DFT results

r2SCAN+rVV10 run on SrNdV2O5 (space group P4/mmm, no. 123) finished: spin polarization near the Fermi level = 83.06 %, largest single-site spin moment (m_max) = 2.809 μ_B
PBEsol run on CoMo (space group R-3m, no. 166) (remark: not the ground state; doubtful) finished: spin polarization near the Fermi level = -3.17 %
PBEsol run on SRO (space group P4/mbm, no. 127) (remark: doubtful) finished: spin polarization near the Fermi level = -29.55 %
r²SCAN run on Sr2TiRuO6 (space group P4/mmm), at 4 GPa (remark: doubtful) finished: spin polarization near the Fermi level = -86.78 %, largest single-site spin moment (m_max) = 1.094 μ_B